- gaseous SiH2Ph⁺, singlet, cation of: dihydrido(phenyl)silicon: ωB97X-D3(BJ) Si-H distance (center to ligand) 1.472 Å, Si-C distance (center to ligand) 1.766 Å, C-Si-H angle 121 degrees, H-Si-H angle 118 degrees
- transition state in the aqueous cleavage of the Si-H bond of Si(SiH3)3-H (a cluster model of silicon) by water (helped by H3PO4), 3 further explicit waters, etchant at 1 mol/L, direct path with no adduct; at this point: Si-O forms, Si-H breaks and 4 H transfers: B3LYP-D4/C-PCM Si-H distance (bond to the leaving group) 1.817 Å, magnitude of the imaginary frequency 1038 cm-1, Si-O distance (forming bond) 1.995 Å, angle between the forming bond and the bond to the leaving group 178 degrees
- second transition state in the aqueous cleavage of the Si-H bond of Si(GeH3)2(OH)-H (a cluster model of SiGe) by OH⁻, 3 further explicit waters, etchant at 1 mol/L, associative path; at this point: Si-H breaks: B3LYP-D4/C-PCM Si-H distance (bond to the leaving group) 2.610 Å, magnitude of the imaginary frequency 95 cm-1
- transition state in the aqueous cleavage of the Si-H bond of SiH3-H by water, 3 further explicit waters, in pure water, direct path with no adduct; at this point: Si-O forms, Si-H breaks and 4 H transfers: B3LYP-D4/C-PCM Si-H distance (bond to the leaving group) 1.655 Å, magnitude of the imaginary frequency 536 cm-1, Si-O distance (forming bond) 1.826 Å, angle between the forming bond and the bond to the leaving group 174 degrees
- transition state in the aqueous oxidation of the Si-H bond of Si(SiH3)3-H (a cluster model of silicon) by H2O2 with HCl, 3 further explicit waters, etchant at 1 mol/L, its parts already together, one-step oxidation; at this point: Si-O forms, H-O forms, Si-H breaks, O-O breaks and H transfer: B3LYP-D4/C-PCM Si-H distance (bond to the leaving group) 1.574 Å, magnitude of the imaginary frequency 780 cm-1, Si-O distance (forming bond) 2.941 Å, angle between the forming bond and the bond to the leaving group 11 degrees
- gaseous SiHFBr2, name: dibromofluorosilane: ωB97X-D3(BJ) Si-H distance 1.465 Å, Si-F distance 1.587 Å, Si-Br distance (center to ligand) 2.183 Å, Br-Si-Br angle 110 degrees, Br-Si-F angle 108 degrees, Br-Si-H angle 110 degrees
- gaseous SiH3(CH2Ph)⁺, doublet, cation of: (benzyl)silane: ωB97X-D3(BJ) Si-H distance (center to ligand) 1.477 Å, Si-C distance (center to ligand) 1.968 Å, smallest C-Si-H angle 104 degrees, largest C-Si-H angle 107 degrees, smallest H-Si-H angle 112 degrees, largest H-Si-H angle 113 degrees
- gaseous SiH: PBE0-D3(BJ) Si-H distance (centre to ligand) 1.531 Å, intrinsic atomic orbital charge on the central Si 0.11 e, Bader charge on the central Si 0.71 e
- gaseous SiH2: PBE0-D3(BJ) Si-H distance (centre to ligand) 1.525 Å, intrinsic atomic orbital charge on the central Si 0.23 e, Bader charge on the central Si 1.36 e
- first intermediate in the aqueous cleavage of the Si-H bond of Si(SiH3)(SnH3)(OH)-H (a cluster model of SiGeSn) by OH⁻, 3 further explicit waters, etchant at 1 mol/L, associative path; at this point: adduct: B3LYP-D4/C-PCM Si-H distance (bond to the leaving group) 1.551 Å
- the second transition state in the aqueous oxidation of the Si-H bond of Si(OSiH3)3-H (a cluster model of silicon's native oxide) by H2O2 with HCl, 3 further explicit waters, etchant at 1 mol/L, its parts already together, multistep oxidation; at this point: H-O forms, Si-H breaks and O-O breaks: B3LYP-D4/C-PCM Si-H distance (bond to the leaving group) 1.553 Å, magnitude of the imaginary frequency 475 cm-1
- metathesis reaction SiCl(CH3)3 + AlH3 → SiH(CH3)3 + AlH2Cl in the gas phase: ωB97X-D3(BJ) Si-H distance (new bond in the first product) 1.49 Å, Si-H Mayer bond order (new bond in the first product) 0.94, Hirshfeld charge on the Si in the first product 0.36 e, Al-Cl distance (new bond in the second product) 2.10 Å, Al-Cl Mayer bond order (new bond in the second product) 1.18, Hirshfeld charge on the Al in the second product 0.52 e
- second transition state in the aqueous oxidation of the Si-H bond of SiH-H on an edge of a ten-atom cage cut from silicon and capped with H, as on a (100) face (a cluster model of silicon) by H2O2, 3 further explicit waters, etchant at 1 mol/L, multistep oxidation; at this point: H-O forms, Si-H breaks and O-O breaks: B3LYP-D4/C-PCM Si-H distance (bond to the leaving group) 1.550 Å, magnitude of the imaginary frequency 544 cm-1
- transition state of the gas-phase oxidative addition Pt(acac)2 + SiH4 → PtH(SiH3)(acac)2, singlet path; acac: acetylacetonate: ωB97X-D3(BJ) Si-H distance (breaking bond) 1.55 Å, Si-H Mayer bond order (breaking bond) 0.77, Pt-Si distance (forming bond) 2.63 Å, Pt-Si Mayer bond order (forming bond) 0.37, Pt-H distance (forming bond) 1.90 Å, Pt-H Mayer bond order (forming bond) 0.21
- reactant complex of the gas-phase reaction MoH2Cp2 + cyclo[OSiH2OSiH2OSiH2OSiH2] → MoH(OSiH2OSiH2OSiH2OSiH3)Cp2, singlet; second reactant: a molecular model of a siloxane ring of four Si; surface modeled: silica: ωB97X-D3(BJ) Si-H distance (bond that the reaction forms) 3.30 Å, Si-H Mayer bond order (bond that the reaction forms) 0.00
- vapor-phase SiH4 addition to RuO4 producing RuH(O)3(SiH3O): ωB97X-D3(BJ) (remark: a species has a lower, rearranged form) Si-H distance (broken bond, in the product) 4.26 Å, Si-H Mayer bond order (broken bond, in the product) 0.00, Ru-H distance (new bond in the product) 1.58 Å, Ru-H Mayer bond order (new bond in the product) 0.83, Si-O distance (new bond in the product) 1.67 Å, Si-O Mayer bond order (new bond in the product) 1.00
- the gas-phase silylation SiH(N(CH3)2)3 + SiH4 → CH3N(CH3)Si(N(CH3)2)(SiH3)N(CH3)CH3 + H2: ωB97X-D3(BJ) Si-H distance (reacting bond in the first reactant) 1.49 Å, Si-H Mayer bond order (reacting bond in the first reactant) 0.97, Hirshfeld charge on the Si in the first reactant 0.41 e, H-Si distance (reacting bond in the second reactant) 1.48 Å, H-Si Mayer bond order (reacting bond in the second reactant) 0.96
- first transition state in the aqueous oxidation of the Si-H bond of SiH2(GeH3)-H (a cluster model of SiGe) by HO2⁻, 3 further explicit waters, etchant at 1 mol/L, multistep oxidation; at this point: Si-O forms: B3LYP-D4/C-PCM Si-H distance (bond to the leaving group) 1.483 Å, magnitude of the imaginary frequency 52 cm-1, Si-O distance (forming bond) 2.455 Å, angle between the forming bond and the bond to the leaving group 79 degrees
- intermediate in the aqueous oxidation of the Si-H bond of Si(OSiH3)3-H (a cluster model of silicon's native oxide) by ClO⁻, 3 further explicit waters, etchant at 1 mol/L, multistep oxidation; at this point: adduct: B3LYP-D4/C-PCM Si-H distance (bond to the leaving group) 1.486 Å
- first transition state in the aqueous cleavage of the Si-H bond of SiH(SiH3)2-H (a cluster model of silicon) by NH2O⁻, 3 further explicit waters, etchant at 1 mol/L, associative path; at this point: Si-O forms: B3LYP-D4/C-PCM Si-H distance (bond to the leaving group) 1.518 Å, magnitude of the imaginary frequency 37 cm-1, Si-O distance (forming bond) 2.433 Å, angle between the forming bond and the bond to the leaving group 178 degrees
- intermediate in the aqueous cleavage of the Si-H bond of Si(OH)2F-H by HF2⁻, 3 further explicit waters, etchant at 1 mol/L, associative path; at this point: adduct: B3LYP-D4/C-PCM Si-H distance (bond to the leaving group) 1.478 Å
- the second intermediate in the aqueous cleavage of the Si-H bond of Si(SiH3)(OH)2-H (a cluster model of silicon) by OH⁻, 3 further explicit waters, etchant at 1 mol/L, associative path; at this point: with the bond broken and a new group on the center: B3LYP-D4/C-PCM Si-H distance (bond to the leaving group) 3.538 Å
- gaseous SiH3(OSiH3): PBE0-D3(BJ) Si-H distance (centre to ligand) 1.485 Å, Si-O distance (centre to ligand) 1.635 Å, intrinsic atomic orbital charge on the central Si 0.92 e, Bader charge on the central Si 2.88 e
- third transition state in the aqueous cleavage of the Si-H bond of Si(OSiH3)3-H (a cluster model of silicon's native oxide) by HF2⁻, 3 further explicit waters, etchant at 1 mol/L, associative path; at this point: Si-H breaks and H transfer: B3LYP-D4/C-PCM Si-H distance (bond to the leaving group) 1.741 Å, magnitude of the imaginary frequency 572 cm-1